We ran r²SCAN on the Cl-for-O substitution in amorphous Ga-Zn oxide with 1 Ga to every 2 Zn (charge -1, as a chloride ion, with two electrons trapped near it, with Cl bonded to Zn at 2.44 Å, Zn at 2.50 Å, Zn at 2.54 Å, Zn at 2.76 Å) (remark: a learned potential made the glass; in a larger cell the conduction band may take its electrons; the ion has left its site, so it's more like an interstitial near a neutral vacancy) and found that its ω_max of the defect (harmonic, host fixed) is 228 cm⁻¹ and its AIM charge q(Cl) of that atom is -0.69 e. We ran r²SCAN on fluorine interstitial (F_i) in a-In-Ga-Zn-O with In:Ga:Zn = 2:3:1 (charge -1, as a fluoride ion, with F bonded to Ga at 2.02 Å, Zn at 2.11 Å) (remark: a learned potential made the glass) and found that its ω_max of the defect (harmonic, host fixed) is 348 cm⁻¹ and its AIM charge q(F) of that atom is -0.81 e. When oxygen interstitial (O_i) in a-In-Ga-Zn-O with In:Ga:Zn = 10:1:1 (charge -2, as an oxide ion, with O bonded to Ga at 1.89 Å, In at 2.09 Å, In at 2.11 Å) is calculated with r²SCAN (remark: a learned potential made the glass), the ω_max of the defect (harmonic, host fixed) is 627 cm⁻¹ and the AIM charge q(O) of that atom is -1.30 e. We ran r²SCAN on N on O's site in amorphous Ga2O3 (charge -1, as a nitride ion, with N bonded to Ga at 1.84 Å, Ga at 1.84 Å, Ga at 1.89 Å) (remark: a learned potential made the glass) and found that its ω_max of the defect (harmonic, host fixed) is 849 cm⁻¹ and its AIM charge q(N) of that atom is -1.64 e. When the N-for-O substitution in amorphous In-Ga oxide with 2 In to every 1 Ga (charge -1, as a nitride ion, with N bonded to Ga at 1.89 Å, Ga at 1.98 Å, In at 2.08 Å, In at 2.14 Å) is calculated with r²SCAN (remark: a learned potential made the glass), the ω_max of the defect (harmonic, host fixed) is 708 cm⁻¹ and the AIM charge q(N) of that atom is -1.58 e. We ran r²SCAN on interstitial O in amorphous Ga-Zn-O with an Ga/Zn atomic ratio of 1/5 (charge -2, as an oxide ion, with O bonded to Ga at 1.85 Å, Ga at 1.88 Å, Zn at 1.96 Å) (remark: a learned potential made the glass) and found that its ω_max of the defect (harmonic, host fixed) is 644 cm⁻¹ and its AIM charge q(O) of that atom is -1.33 e. When one added water molecule (whole or as two hydroxyls) in amorphous In-Zn oxide (In:Zn = 2:1) (charge 0, as two hydroxyls, with O bonded to In at 2.19 Å, In at 2.22 Å, In at 2.29 Å, and O bonded to In at 2.14 Å, In at 2.22 Å, In at 2.50 Å) is calculated with r²SCAN (remark: a learned potential made the glass), the ω_max of the defect (harmonic, host fixed) is 3592 cm⁻¹ and the mean QTAIM charge of those O atoms is -1.29 e. We ran r²SCAN on interstitial F in amorphous In-Ga-O with an In/Ga atomic ratio of 3/1 (charge -1, as a fluoride ion, with F bonded to Ga at 1.86 Å, In at 2.55 Å) (remark: a learned potential made the glass) and found that its ω_max of the defect (harmonic, host fixed) is 467 cm⁻¹ and its AIM charge q(F) of that atom is -0.80 e.